First-principles data

formula; system; theory; remark; average absolute nuclear quadrupole coupling constant C_Q of ⁷¹Ga across all sites [MHz]; average absolute nuclear quadrupole coupling constant (C_Q) of ⁷¹Ga for the 21 sites with 4-fold oxygen coordination [MHz]; average absolute nuclear quadrupole coupling constant (C_Q) of ⁷¹Ga for the 3 sites with 5-fold oxygen coordination [MHz]
low-density a-InGaZnO4 (ρ = 5.53 g/cm³); 24 Ga atoms, pristine structure from quench run 5; r²SCAN with semicore states; "such values missed their lab check; a learned potential made the glass"; 18.8; 19.1; 17.0